Computed values

crystal, space group, case, theory, remark, result, experiment
antipolar Pbca ZrO2 (100) slab in vacuum (4 cation layers), -, "indexed on a 10.1 × 5.3 × 5.1 Å cell, bare", one-shot HSE06 on r2SCAN+rVV10 orbitals and geometries, not checked against measurements, specific surface energy (mean of both faces) 1.75 J/m^2; energy measured from that of the bulk P21/c monoclinic structure 784.4 meV per cation; total energy of the corresponding bulk phase relative to the bulk m-phase (P21/c) 54.5 meV per cation, -
Pca2_1 Hf0.5Zr0.5O2 (111) slab in vacuum (3 cation layers), -, "polar axis c, Hf and Zr in alternate planes, with 1 × (F⁻ added on the positive face and O replaced by F on the negative face) per 45 Å² cell", one-shot HSE06 on r2SCAN+rVV10 orbitals and geometries, not checked against measurements, "specific surface energy (mean of both faces, relative to the crystal and free HF and H2O at 0 K) 0.76 J/m^2; energy with respect to the bulk monoclinic (P21/c) phase and isolated HF and H2O molecules at 0 K 427.0 meV per cation; total energy of the corresponding bulk phase relative to the bulk m-phase (P21/c) 66.1 meV per cation; formation energy per surface charge pair from the bare film and HF, with H2O as byproduct (negative values are favorable) -2.679 eV; ionisation potential shift relative to the clean slab (measured from the bulk valence band maximum, averaged over the two faces) 0.12 eV", -
a free-standing (100) film of 4 cation layers cut from θ (C2/m) Al2O3, -, "indexed on a 11.8 × 2.9 × 5.6 Å cell, bare", LDA on r2SCAN+rVV10 geometries, not checked against measurements, "specific surface energy (mean of both faces) 0.91 J/m^2; energy relative to the bulk α (corundum, R-3c) phase 359.3 meV per cation; energy of the crystal that it was cut from relative to the bulk α (corundum, R-3c) phase 127.8 meV per cation; absolute electrostatic potential energy difference between the vacuum regions on either side of the slab 0.00 eV", -
unsupported (010) nanosheet comprising 6 cationic layers of m-HfO2 (P21/c), -, "at +1.5% biaxial strain, bare", r2SCAN+rVV10, not checked against measurements, "specific surface energy (mean of both faces, relative to the equally strained crystal) 1.86 J/m^2; energy difference ΔE relative to the undeformed monoclinic (P21/c) bulk crystal 538.3 meV per cation; parent-crystal energy at the film's strain, referenced to the bulk monoclinic P21/c phase at zero strain 12.0 meV per cation; absolute electrostatic potential energy difference between the vacuum regions on either side of the slab 0.00 eV", -
nickel monosilicide (NiSi), "Pnma, #62", "(011) surface, outer planes as cut: Ni2/Si2/Si2/Ni2 at depths of 0.0/0.8/1.7/2.5 Å, axes: 5.2 × 3.4 × 5.6 Å", rev-vdW-DF2, not checked against measurements, specific surface energy 2.57 J/m^2, -
iridium monosilicide (IrSi), "Pnma, #62", "(201) surface, outer planes as cut: Ir/IrSi/IrSi/Ir at depths of 0.0/0.2/1.2/1.5 Å, axes: 5.6 × 3.3 × 6.3 Å", optB88-vdW//rev-vdW-DF2, not checked against measurements, specific surface energy (at mid-range chemical potentials) 2.69 J/m^2, -
unsupported (110) thin film of fluorite-structured CeO2 (Fm-3m) with 8 cation layers, -, with 1 × (O replaced by 2 Cl) on each face per 42 Å² cell, one-shot HSE06 on r2SCAN+rVV10 orbitals and geometries, not checked against measurements, "specific surface energy (mean of both faces, relative to the crystal and free HCl and H2O at 0 K) 0.32 J/m^2; energy relative to the bulk cubic (fluorite, Fm-3m) phase and free HCl and H2O at 0 K 105.3 meV per cation; E_sub per substitution of 2 Cl for one O on the pristine slab, using HCl and producing H2O (negative when energetically favoured) -2.179 eV; ionisation potential shift relative to the clean slab (measured from the bulk valence band maximum, averaged over the two faces) 3.15 eV", -
titanium mononitride (TiN), "Fm-3m, #225", "(335) surface, unreconstructed, vicinal to N-ended (111), lowest-energy edge termination in PBEsol at midway chemical potentials, whose least coordinated atom is N with 3 neighbours, with 0.33 fewer N atoms per period than the crystal and its terraces would have", RPBE on rescaled PBEsol geometries, "not checked against measurements; a single point with large forces left, so relaxing it would change the energy", specific surface energy (chemical potentials midway between the pure elements' limits) 2.42 J/m^2, -
ScSi, Cmcm, "(130) surface, outer planes as cut: Sc/Si/Si/Sc at depths of 0.0/0.4/1.7/2.1 Å, axes: 4.0 × 9.9 × 3.7 Å", optB88-vdW//rev-vdW-DF2, not checked against measurements, specific surface energy 2.24 J/m^2, -
free-standing (100) film of 3 cation layers cut from body-centred tetragonal (P42/mnm) AlN, -, "indexed on a 5.3 × 5.3 × 3.1 Å cell, bare", r2SCAN on r2SCAN+rVV10 geometries, not checked against measurements, "specific surface energy (mean of both faces) 1.72 J/m^2; total energy minus that of bulk wurtzite (B4, P63mc) 646.9 meV per cation; energy of the crystal that it was cut from relative to the bulk wurtzite (P63mc) phase 63.7 meV per cation; absolute electrostatic potential energy difference between the vacuum regions on either side of the slab 0.00 eV", -
a free-standing (01-11) film of 2 cation layers cut from hexagonal (P-3m1) La2O3, -, "indexed on a 3.9 × 3.9 × 6.1 Å cell, bare", r2SCAN+rVV10, not checked against measurements, specific surface energy (mean of both faces) 0.89 J/m^2; energy relative to the bulk hexagonal (P-3m1) phase 761.9 meV per cation; absolute electrostatic potential energy difference between the vacuum regions on either side of the slab 0.00 eV, -
freestanding rutile-type TiO2 (P42/mnm) nanosheet with (110) faces and a thickness of 2 cation layers, -, bare, r2SCAN on r2SCAN+rVV10 geometries, not checked against measurements, specific surface energy (mean of both faces) 0.50 J/m^2; absolute electrostatic potential energy difference between the vacuum regions on either side of the slab 0.00 eV, -
CuAl(001), "C2/m, #12", "outer planes as cut: Cu/Cu/Al/Al at depths of 0.0/0.1/1.3/1.5 Å, axes: 12.1 × 4.1 × 6.9 Å", optB88-vdW//rev-vdW-DF2, not checked against measurements, specific surface energy (at mid-range chemical potentials) 1.60 J/m^2, -
nickel monoaluminide (NiAl), "Pm-3m, #221", "(301) surface, unreconstructed, vicinal to Al-ended (100), second lowest-energy edge termination in PBEsol at midway chemical potentials, whose least coordinated atom is Al with 6 neighbours, with 0.5 more Al atoms per period than the crystal and its terraces would have", LDA on rescaled PBEsol geometries, not checked against measurements; may include a rearrangement that the flat terrace's cell can't make, specific surface energy (chemical potentials midway between the pure elements' limits) 2.50 J/m^2, -
copper (Cu), "Fm-3m, #225", "(335) surface, unreconstructed, vicinal to (111)", PBEsol, not checked against measurements, specific surface energy 1.81 J/m^2, Cu (Fm-3m): mean surface energy = 1.67 J/m² (near melting point)
zirconium disilicide (ZrSi2), "Cmcm, #63", "(021) surface, outer planes as cut: Si/Zr/Zr/Si at depths of 0.0/0.7/0.9/1.6 Å, axes: 3.7 × 14.8 × 3.7 Å", RPBE//rev-vdW-DF2, not checked against measurements, specific surface energy (at mid-range chemical potentials) 1.65 J/m^2, -